Simulation summary

- 3-layer stack of BN in Ab Ca Ab stacking, sites lettered from the bottom, anions in capitals: r2SCAN+rVV10 (remark: not checked against measurements) vacuum-aligned VBM (upper-side vacuum as zero, at 0.95 of the Γ-to-K path) -6.013 eV, fraction of the VBM probability density in layer 1 from the bottom 12 %, fraction of the VBM probability density in layer 2 from the bottom 77 %, fraction of the VBM probability density in layer 3 from the bottom 12 %, CB edge position (M point) vs. top vacuum level -0.984 eV, layer-projected weight of the conduction band minimum (CBM) on layer 1 from the bottom 28 %
- a 4-layer stack of MoS2 in AbA CaC AcA CaC stacking, sites lettered from the bottom, anions in capitals: rev-vdW-DF2 (remark: not checked against measurements) valence-band maximum (VBM) vs. vacuum above the slab -5.556 eV, E_CBM − E_vac (top side) -4.578 eV
- a parallel bilayer of WSe2 in AbA BcB stacking, at +1% biaxial strain, sites lettered from the bottom, anions in capitals: rev-vdW-DF2 with spin-orbit coupling (remark: not checked against measurements) K-point valence band edge referenced to the upper vacuum level -5.121 eV, fraction of the VBM probability density in layer 1 from the bottom 1 %, fraction of the VBM probability density in layer 2 from the bottom 99 %, conduction-band minimum (CBM) located 0.56 of the way from Γ to K, measured from the upper-surface vacuum level -4.009 eV, layer-projected weight of the conduction band minimum (CBM) on layer 1 from the bottom 61 %, layer-projected weight of the conduction band minimum (CBM) on layer 2 from the bottom 39 %
- 5-layer stack of WS2 in AbA CaC AcA BaB AbA stacking, sites lettered from the bottom, anions in capitals: HSE06 on r2SCAN+rVV10 geometries (remark: not checked against measurements) valence band edge Ev at the zone centre relative to the vacuum above the top surface -5.489 eV, fraction of the VBM probability density in layer 1 from the bottom 10 %, fraction of the VBM probability density in layer 2 from the bottom 33 %, fraction of the VBM probability density in layer 3 from the bottom 37 %, fraction of the VBM probability density in layer 4 from the bottom 18 %, fraction of the VBM probability density in layer 5 from the bottom 3 %